Calculated properties

According to DFT-HSE06, SrMn2Ge2 (space group Fmmm) has a net magnetization of 1.70 μB per atom.
According to vdW-DF-C09, Ti3CrCuTe8 (space group R3m) has a net magnetization of 0.23 μB per atom.